DFT results

r2SCAN run on Rb2Co3Pd14 (R-3m, no. 166) finished: net magnetic moment = 0.53 μB per atom
r2SCAN run on LiMgPdSn-type VFeCoAl finished: net magnetic moment = 0.00 μB per atom
HSEsol run on Cs2PdI2Br4 (I4/mmm, no. 139) finished: net magnetic moment = 0.00 μB per atom
PBE run on Cs3TiCl4F2 (I4/mmm) finished: net magnetic moment = 0.00 μB per atom
r2SCAN run on Zr2Pt3Zn (R-3m) finished: net magnetic moment = 0.18 μB per atom
r2SCAN run on CsRhPtAs2 (I-4m2) finished: net magnetic moment = 0.00 μB per atom
HSE06 run on Li3NbO4 (P-43m) finished: net magnetic moment = 0.00 μB per atom
r2SCAN run on Cs2CeI6 (Fm-3m, no. 225) finished: net magnetic moment = 0.00 μB per atom
r2SCAN+U run on Tl2CrCl5 (P4/mmm, no. 123) finished: net magnetic moment = 0.00 μB per atom
r2SCAN+rVV10 run on AgPbF6 (P-1, no. 2) finished: net magnetic moment = 0.00 μB per atom
PBE run on alpha-CsSb finished: net magnetic moment = 0.00 μB per atom
r2SCAN+rVV10 run on Ni2CoO6 (P-31m, no. 162) finished: net magnetic moment = 0.00 μB per atom
r2SCAN+U run on Ba2FeVO5 (Cmmm, no. 65) finished: net magnetic moment = 0.00 μB per atom
r2SCAN+U run on Ca4Mn3O8 (F222, no. 22) (remark: the magnetic order is undecided) finished: net magnetic moment = 0.20 μB per atom
r2SCAN+U+rVV10 run on MnZrBr6 (P-31c, no. 163) finished: net magnetic moment = 0.00 μB per atom
r2SCAN+U run on Mo2F7 (Cmcm, no. 63) finished: net magnetic moment = 0.11 μB per atom